Calculated properties

With HSE06 hybrid DFT, we obtain for the (100) surface of La2Rh2Pd (P4/mbm) (11.0 Å film) a work function of 2.9 eV.